ωB97X-D3(BJ) predicts that an intermediate in the gas-phase ligand-exchange reaction ReF₆ + AlH(CH₃)₂ → ReHF₅ + Al(CH₃)₂F (doublet, with both the old and the new bonds) has a Al-F distance (bond that the reaction forms) of 1.77 Å and a Al-F Mayer bond order (bond that the reaction forms) of 0.67.
ωB97X-D3(BJ) gives the gas-phase TaHF₄···AlH₃ adduct formed prior to ligand exchange to TaH₂F₃ and AlH₂F (spin singlet) a Al-F distance (bond that the reaction forms) of 3.17 Å and a Al-F Mayer bond order (bond that the reaction forms) of 0.00.